Simulation summary

Formula; Symmetry; Method; Band gap Eg neglecting spin-orbit coupling (r2SCAN) [eV]; experiment
orthorhombic LaAsTe; Pnma, #62; DFT-r2SCAN; 0.24; -
monoclinic FrGaHP3O10; C2, #5; DFT-r2SCAN; 5.59; -
triclinic C16H12ClN3S; P-1, #2; DFT-r2SCAN; 2.24; -
monoclinic Li2BaGeTe3S; Cm, #8; DFT-r2SCAN; 0.78; -
rhombohedral Sc2S3; R-3, #148; DFT-r2SCAN; 1.79; Sc2S3 (Fddd): band gap 2.8 eV
monoclinic Sr2PaP3; C2/m, #12; DFT-r2SCAN; 1.25; -
triclinic ZnAl2Te3Se; P1, #1; DFT-r2SCAN; 2.08; -
rhombohedral CaHgCl2; R-3m, #166; DFT-r2SCAN; 3.34; -
monoclinic PbAtBr2; C2/m, #12; DFT-r2SCAN; 1.52; -
monoclinic SrSn5Se6; C2/m, #12; DFT-r2SCAN; 0.24; -
monoclinic Sr3Ge2As4; P2_1/c, #14; DFT-r2SCAN; 1.07; -
ScInS2; R3m; DFT-r2SCAN; 0.52; -